Calculated properties

(100) orthorhombic BaSr2O3 surface [Immm], 3.7 Å slab; DFT (r2SCAN); ionization potential 3.2 eV
tetragonal titanium monotelluride (TiTe) [I41md], neutral nitrogen at an interstitial site, in the titanium-rich limit, using a cell of 36 atoms; DFT (r2SCAN); formation energy -0.3 eV
(10-10) hexagonal ErCuPb surface [P63mc], 3.9 Å slab; DFT (PBEsol); magnetic moment 0.8 μB/atom
monoclinic digallium triselenide, substitutional cadmium impurity at the gallium site (site 2 of 2), substitution level 1/20; DFT (r2SCAN); substitution energy 1.0 eV
rhombohedral Zn2Cr3GaSe8 [R-3m]; DFT (LDA) (remark: not the ground state); calculated gap between filled and empty levels 0.000 eV
(001) monoclinic AgZn4 surface [C2/m], 16.5 Å slab; HSE12s; calculated band gap 0.0 eV
tetragonal CoNi3CuAl5 [P4mm], neutral nickel antisite on the copper site, 40-atom supercell, elemental reference states; r2SCAN+rVV10 (remark: doubtful: it includes the strain energy of another functional's geometry); formation energy -0.8 eV
tetragonal TiNbMnRu [P4mm]; DFT (PBEsol); formation energy -0.4 eV/atom
orthorhombic CaScCuS2Te [Cmcm]; hybrid DFT (HSE06); calculated widest gap near the Fermi level 0.838 eV; calculated gap between filled and empty levels 0.838 eV
trigonal LaRuSbO6 [P312], substitutional iron impurity at the ruthenium site, substitution level 1/6; hybrid DFT (HSE06); substitution energy -1.2 eV
tetragonal W3Mo4 [I4/mmm], neutral molybdenum monovacancy (site 1 of 2), in the molybdenum-rich limit, using a cell of 35 atoms; hybrid DFT (HSE06) (remark: doubtful: it includes the strain energy of another functional's geometry); formation energy 4.0 eV
Rh4SiP [R-3m], Sb substituting for P, 1 in 4; hybrid DFT (HSE06); density of states within about 0.4 eV of the Fermi level 0.368 states/eV per atom
tetragonal Ca2IrAgC [P4/mmm], neutral xenon at an interstitial site, 30 atoms/cell; hybrid DFT (HSE06); density of states within about 0.4 eV of the Fermi level 0.266 states/eV per atom
Sc5Se4S [Immm]; HSE12s; calculated band gap 0.0 eV
(001) tetragonal CaCoF4 surface [I41/a], 5.5 Å slab; hybrid DFT (HSE06); calculated band gap 5.3 eV
hexagonal NaIBr2 [P63/mmc]; hybrid DFT (HSE06); electron effective mass 0.43 m_e